In3Al9S14 [Pm, No. 6] by optB88-vdW (remark: doubtful: it includes the strain energy of another functional's geometry) => energy relative to the composition-weighted average of In6S7 and Al6S7 in their P21/m forms -7.856 meV per atom
In9Al3S14 [Pm, No. 6] by r2SCAN meta-GGA (remark: doubtful: it includes the strain energy of another functional's geometry) => energy relative to the composition-weighted average of In6S7 and Al6S7 in their P21/m forms 20.77 meV per atom